{"formula": "CsTaAs2", "sg": "C2/c, #15", "xc": "DFT-r2SCAN", "calculated direct gap E_g^dir [eV]": 0.08}
{"formula": "Ca2Si5N8", "sg": "P2_1, #4", "xc": "r2SCAN+U, at the ground state's structure", "estimated E_C − E_5d(Ce³⁺) [eV]": 1.16}
{"formula": "Pd2Cu", "sg": "P-3m1, #164", "xc": "DFT-r2SCAN", "bulk modulus K [GPa]": 177}
{"formula": "Ba2MgZnAs2F2", "sg": "P-4m2, #115", "xc": "DFT-r2SCAN", "G-modulus [GPa]": 31, "elastic modulus (E) [GPa]": 78}
{"formula": "Sc6Ni16Si7", "sg": "Fm-3m, #225", "xc": "DFT-r2SCAN", "bulk modulus K [GPa]": 176}
{"formula": "Li4CuGa2SbS8", "sg": "P-42m, #111", "xc": "PBE0", "mean atomic volume [Å³ per atom]": 20}
{"formula": "Fe10Al6B", "sg": "P-31m, #162", "xc": "DFT-r2SCAN", "heat of formation [eV atom⁻¹]": -0.1}
{"formula": "Si9O17", "sg": "P31", "xc": "r2SCAN, averaged at 300 K, over all directions", "average hole effective mass [m0]": 1.75}
{"formula": "Be2GeTe4", "sg": "I-4, #82", "xc": "r2SCAN+rVV10", "mean atomic volume [Å³ per atom]": 26}
{"formula": "CsTi2Ir8Sb2", "sg": "Amm2", "xc": "DFT-r2SCAN", "magnetic moment per atom [μB per atom]": 0.0}
{"formula": "AgCd2AlO4", "sg": "I-42m, #121", "case": "(101) facet", "xc": "DFT-r2SCAN", "remark": "may be polar", "specific surface energy [J m⁻²]": 1.2}
{"formula": "scandium monosulphide", "sg": "P6_3/mmc, #194", "xc": "DFT-PBEsol", "density ρ [g/cm3]": 3.68, "formation energy with respect to competing phases [meV per atom]": 66, "electronic DOS g(E_F) [per eV per atom]": 0.61, "experiment": "ScS (Fm-3m): density = 3.66 g/cm³ (x-ray)"}
{"formula": "ordered Ga0.5Al0.5O", "sg": "Pna2_1, #33", "xc": "DFT-r2SCAN", "G-modulus [GPa]": 49, "elastic modulus (E) [GPa]": 113}
{"formula": "NiGe(OH)6", "sg": "P2_1, #4", "xc": "r2SCAN+U", "bulk modulus K [GPa]": 52}
{"formula": "potassium metazirconate", "sg": "Pnma, #62", "xc": "DFT-r2SCAN", "magnetic moment per atom [μB per atom]": 0.0}
{"formula": "NiIn2", "sg": "Fddd", "case": "slab: large", "xc": "DFT-r2SCAN", "remark": "−1.17 eV on another face", "r²SCAN adsorption energy of S [eV]": -1.39}